When one W ad-atom on W(110) covered by 1.0 ML of pseudomorphic Ta is calculated with r2SCAN+rVV10 (remark: this method missed its lab check on metal adatoms; the added element's arrangement is assumed), the adsorption energy from the free atom (negative if bound) is -5.810 eV. When the gas-phase dissociation SbEtCl2⁻ → SbEtCl + Cl⁻ is calculated with ωB97M-V//ωB97X-D3(BJ) (remark: not checked against measurements), the dissociation energy at 0 K is 1.48 eV. When a free-standing 0.64 nm thick (10-10) film of Co (space group P63/mmc) (6 atomic layers, both faces Co-terminated and cut 0.71 Å above the next layer, 300 K, current along [1-210]) is calculated with r2SCAN on rescaled PBEsol geometries (remark: not checked against measurements), the ballistic conductance per width is 10.7 G₀/nm, the ballistic conductance per cross-sectional area is 1.28 ×10¹⁵ S/m², the ratio to the bulk's ballistic conductance per area is 1.21, the ratio to the bulk's conductivity (at the same constant relaxation time) is 1.20 and the share of the ballistic conductance in the majority spin channel is 47 %. When La2Al3Ge4 (space group Cmce) (r2SCAN structure, axes a < c < b) is calculated with PBEsol + Boltzmann transport with a constant relaxation time (remark: the same calculation in r2SCAN missed its lab check on Hall coefficients for a constant mean free path; the mean Hall coefficient's sign depends on the scattering that is assumed; so anisotropic that a polycrystal's value can lie far from the mean), the ordinary weak-field Hall coefficient at 295 K (negative if electron-like) (field along a) is -0.154 ×10⁻¹⁰ m³/C, the ordinary weak-field Hall coefficient at 295 K (negative if electron-like) (field along b) is 5.57 ×10⁻¹⁰ m³/C, the ordinary weak-field Hall coefficient at 295 K (negative if electron-like) (field along c) is -0.988 ×10⁻¹⁰ m³/C and the ordinary weak-field Hall coefficient at 295 K (negative if electron-like) (averaged over directions) is 1.48 ×10⁻¹⁰ m³/C. When an isolated pair of neutral Co and Hf atoms (lowest electronic state found, relative to the separate atoms) is calculated with scalar-relativistic LDA (remark: not checked against measurements; lacks spin-orbit coupling, which matters here), the interaction energy (1 Å apart) is 118.2 eV, the interaction energy (1.1 Å apart) is 66.98 eV, the interaction energy (1.2 Å apart) is 36.47 eV, the interaction energy (1.3 Å apart) is 18.10 eV, the interaction energy (1.4 Å apart) is 7.206 eV and the interaction energy (1.5 Å apart) is 0.911 eV. We ran r2SCAN with HSE06 band edges on Rh on Zr's site in monoclinic ZrO2 (space group P21/c) and found that its zero phonon line (electron capture at charge 0) is 3.20 eV, its relaxation energy (electron capture at charge 0) is 0.72 eV, its mean phonon energy (electron capture at charge 0) is 67 meV, its lower bound on the Huang Rhys factor (electron capture at charge 0) is 10.9, its classical barrier to nonradiative capture (electron capture at charge 0) is 2.12 eV and its emission width at 300 K (electron capture at charge 0) is 0.56 eV. We ran rev-vdW-DF2 on RuOF adsorbed on Ru(0001) (remark: this method missed its lab check on binding energies) and found that its harmonic free energy of adsorption at 10 Pa (200 °C) is -3.60 eV, its harmonic free energy of adsorption at 10 Pa (300 °C) is -3.33 eV and its harmonic free energy of adsorption at 10 Pa (400 °C) is -3.06 eV. When wurtzite BeO with 16.7% Mg on the cation sublattice (stress-free, one quasi-random Be40Mg8O48 cell, single domain) is calculated with GGA-PBEsol (remark: not checked against measurements), the piezoelectric constant e33 is 1.04 C/m², the piezoelectric constant e31 is -0.44 C/m², the piezoelectric constant e15 is -0.18 C/m² and the piezoelectric constant e31,f of a clamped film is -0.78 C/m². When SrHfO3 perovskite (2 Ta_Hf + 1 Sr vacancy per 8 f.u.) (lowest arrangement found, stress-free, space group P1, pseudocubic axes a ≤ b ≤ c) is calculated with DFT-LDA (remark: the same calculation in r2SCAN+rVV10 missed its lab check; the cell is polar, so this may be a frozen ferroelectric's response), the soft-mode frequency along a is 195 cm-1, the soft-mode frequency along b is 94 cm-1, the soft-mode frequency along c is 204 cm-1, the soft-mode share of the ionic permittivity along a is 0.19, the soft-mode share of the ionic permittivity along b is 0.11 and the soft-mode share of the ionic permittivity along c is 0.11. We ran ωB97M-V/SMD//B3LYP-D4 with no outer waters on CH4N2O in aqueous solution (singlet; ligand, in any protonation state: urea) and found that its intrinsic atomic orbital charge on the most negative donor atom is -0.74 e and its intrinsic atomic orbital charge on the most positive H is 0.345 e. When a surface Ru atom (bonded to 6 Al and 4 Ru, and to N of the adsorbate; 0.1 Å above the adsorbate-free surface's top heavy atom) beside reacted NO (split into N (on Al and Ru) and O (on Al and Ru)) on clean (110)-oriented RuAl surface (coverage 1.00 per nm²) is calculated with r2SCAN on r2SCAN+rVV10 geometries (remark: other products may be lower), the Bader charge of Ru (ground state) is -1.02 e and the Bader charge of Ru (with the core hole, counting its charge) is -1.02 e. We ran r2SCAN+rVV10//rev-vdW-DF2 on cyclo[C(CCH)CHCHCHCHCH] adsorbed on Mo(110) precovered with 10.7 O per nm² (1.12 nm² cell) (remark: the same calculation in rev-vdW-DF2 missed its lab check on clean surfaces; the layer rearranges into a higher form than its reference, and a lower one may exist; the layer has a lower arrangement that the search missed) and found that its adsorption energy (negative if bound) is -4.01 eV and its change in adsorption energy from the clean surface (positive if weaker) is 2.11 eV. We ran B3LYP-D4/C-PCM with 12 explicit outer waters on aqueous [CrO3F]⁻ (tetrahedral, singlet) and found that its mean bond length from Cr to F is 1.777 Å, its mean bond length from Cr to oxo is 1.597 Å, its number of hydrogen bonds donated to the outer waters is 0.00 and its number of hydrogen bonds accepted from the outer waters is 6. We ran rev-vdW-DF2 on adsorbed atomic O on Si-terminated NbSi2(10-12) (remark: the surface itself rearranges) and found that its shortest bond from adsorbate O to surface Si is 1.72 Å and its shortest bond from adsorbate O to surface Nb is 2.11 Å. We ran r2SCAN+rVV10 on the SnCl4 adsorption complex on OH-covered amorphous HfO2, with 6.7 OH groups/nm² (coverage 0.84 per nm², intact) (remark: one small patch, and a learned potential made the glass) and found that its shortest bond from adsorbate Cl to surface Hf is 2.77 Å, its shortest bond from adsorbate Sn to surface O is 2.11 Å, its shortest hydrogen bond (O-H···Cl, from the surface's H to the acceptor) is 2.21 Å and its largest change in Sn-Cl bond length on adsorption is 0.193 Å. When the jump of one matrix aluminum atom into an adjacent vacant aluminum site in aluminum (space group Fm-3m) (2.83 Å jump with fractional vector 0, 0.5, 0.5) is calculated with LAK + a wind-force scattering model (remark: the same calculation in r2SCAN missed its lab check), the electron-wind coefficient K, the wind's effective charge times the resistivity (negative if pushed along the electron flow) (current along the jump) is -80 μΩ cm. When SiGe (F-43m) with In on 3.12% of the Si sites (7.3×10²⁰ cm⁻³) (ordered alloy, periodic array of neutral dopants, at the undoped r2SCAN lattice, no spin-orbit coupling) is calculated with HSE06 on r2SCAN geometries (remark: this method missed its lab check), the calculated change in the band gap (undoped host with as many holes in jellium) is -0.006 eV, the optical effective mass (undoped host with as many holes in jellium) is 0.321 m_e and the unscreened plasma energy (undoped host with as many holes in jellium) is 1.77 eV. When acetic acid adsorbed on bare α-Al2O3(0001) (coverage 0.73 per nm², intact) is calculated with ωB97M-V//r2SCAN+rVV10 (remark: at best metastable, as a reacted form is lower in r2SCAN+rVV10), the adsorption energy (negative if bound) is -1.69 eV. When Sn_Ga in free-standing monolayer GaTe is calculated with dielectric-dependent range-separated hybrid r2SCAN, the most stable charge with Fermi level in mid gap is 1 e, the highest stable charge is 1 e and the lowest stable charge is -1 e. When substitutional Mn on the Ga site in β-gallium oxide (on the 4i site with 6 O neighbours at a mean 2.00 Å) is calculated with HSE (remark: less sure for a partly filled d or f shell; a charge may not be stable; the carriers may be the host's own; the host's gap may be too narrow; this method missed its lab check), the transition level above valence band (+2/+1) is 0.20 eV and the transition level below conduction band (+2/+1) is 4.03 eV. We ran scalar-relativistic r2SCAN on the Mg + S system (two neutral atoms in free space) (lowest electronic state found, positive if the S end is positive) and found that its dipole moment (0.9 Å apart) is -1.23 D, its dipole moment (1 Å apart) is -1.31 D, its dipole moment (1.1 Å apart) is -1.68 D, its dipole moment (1.2 Å apart) is -2.40 D, its dipole moment (1.3 Å apart) is -3.35 D and its dipole moment (1.4 Å apart) is -4.34 D. When gaseous SbCl3(OH2)⁺ (doublet, cation of: aquatrichloroantimony) is calculated with ωB97X-D3(BJ), the Hirshfeld charge on the Sb atom is 0.69 e, the least positive Hirshfeld charge on one Cl atom is 0.01 e, the most positive Hirshfeld charge on one Cl atom is 0.02 e, the Hirshfeld charge on the aqua ligand is 0.28 e, the Hirshfeld spin population on the Sb atom is 0.42 and the lowest Hirshfeld spin population on one Cl atom is 0.12. When an H atom (of a hydroxyl; nearest O at 1.009 and 1.69 Å; its O has In at 2.20 Å (which has 5 O), In at 2.21 Å (6 O), In at 2.38 Å (6 O)) at interstitial H (charge +1; as a hydroxyl; nearest metals In at 2.6 Å, In at 2.6 Å, In at 2.8 Å, In at 2.9 Å and In at 3.1 Å) in amorphous In-Ga-Zn oxide (In:Ga:Zn = 3:1:1) is calculated with LAK on r2SCAN geometries (remark: such values missed their lab check, which had only other elements; a learned potential made the glass), the quadrupole coupling C_Q of ²H is 0.176 MHz and the field-gradient asymmetry η is 0.04. When an isolated pair of neutral Se and Sr atoms (lowest electronic state found, head-on collision, by centre-of-mass energy) is calculated with scalar-relativistic MP2 (remark: not checked against measurements), the distance of closest approach (at 3000 eV) is 0.4379 Å. When the reaction Si-O + H2O → Si-OH + H-O of one molecule with one Si-O bond in amorphous Si2N2O network (at one 1.67 Å bond picked for a low product, with the attacked Si bonded to 2 O and 2 N, and the leaving O to 2 Si at an angle of 89° to the bond, before the molecule comes) is calculated with r2SCAN+rVV10 (remark: a learned potential made the glass), the Bader charge of the attacked Si is 3.14 e and the Bader charge of the leaving O is -1.63 e. When CoCp(CO)2 adsorbed on Si0.5Ge0.5(100)-(2×1), with one Cl on each dimer atom (coverage 0.82 per nm², intact) is calculated with r2SCAN+rVV10 (remark: not checked against measurements; one random arrangement of the alloy), the adsorption energy (negative if bound) is -0.47 eV. We ran a collision-limit estimate on r2SCAN-D4//PBE0-D3(BJ) on the gas-phase reaction Pt(Me-amd)2 → Pt(Me-amd) + Me-amd (Me-amd: N,N'-dimethylacetamidinato) (remark: not checked against measurements) and found that its log10 of an upper bound on the high-pressure rate constant in s⁻¹ (200 °C) is -27.6, its log10 of an upper bound on the high-pressure rate constant in s⁻¹ (300 °C) is -18.9 and its log10 of an upper bound on the high-pressure rate constant in s⁻¹ (400 °C) is -12.9. We ran r2SCAN+rVV10//rev-vdW-DF2 on Ti(cyclo[CCHCHCHCH])(N(CH3)2)3 adsorbed on Si-terminated C54-TiSi2(111) (remark: the same calculation in rev-vdW-DF2 missed its lab check; the surface itself rearranges) and found that its formation energy (against Ti(s), CH4(g), NH3(g) and H2(g)) is 9.65 eV. When BaZrO3 in its perovskite form ((111) film at +2% biaxial strain, space group R-3c) is calculated with GGA-PBEsol (remark: not checked against measurements), the strain energy relative to the stress-free cell is 50.9 meV per formula unit and the mean in-plane stress (positive if tensile) is 5.7 GPa. When substitutional Ag at the Ir site 0.3 Å below the Al/Ir-terminated IrAl(110) surface is calculated with rev-vdW-DF2, the height of Ag above the clean surface's top atoms is 0.09 Å, the displacement of Ag from the lattice site is 0.34 Å, the distance from Ag to the nearest Al is 2.71 Å, the distance from Ag to the nearest Ir is 2.94 Å, the Bader charge of Ag is -0.65 e and the largest displacement of a host atom is 0.11 Å. We ran HSE on N hopping between interstitial positions in zinc-blende gallium arsenide (space group F-43m) (path: the lowest for long-range travel, charge 0) (remark: the same calculation in r2SCAN missed its lab check) and found that its migration volume (positive if pressure raises the barrier) is 2.1 Å³, its slope of the migration barrier with tensile biaxial strain in the (001) plane (minimum over orientations) is -57 meV/%, its slope of the migration barrier with tensile biaxial strain in the (001) plane (maximum over orientations) is 81 meV/%, its slope of the migration barrier with tensile strain under uniaxial stress along [110] (minimum over orientations) is -33 meV/% and its slope of the migration barrier with tensile strain under uniaxial stress along [110] (maximum over orientations) is 48 meV/%. When trinickel silicide (space group Pm-3m) (0.2 at.% excess Ni) is calculated with PBEsol + dilute-defect thermodynamics (remark: the same calculation in r2SCAN missed its lab check on diffusion in compounds; uses lower magnetic states in which it wasn't relaxed), the effective activation energy at 300 °C of diffusion by the Ni antisite-vacancy pair, formation plus migration is 3.30 eV.